## ordered Ga0.2Al0.8As0.8Sb0.2 (Cm)
CAM-B3LYP results
theoretical E_gap: 3.60 eV

## ZnTiO3 (P-1), (100) surface, 9.9 Å film
DFT-PBEsol results
theoretical E_gap: 3.19 eV
expt.: bulk ZnTiO3 (R-3): band gap = 3.1 eV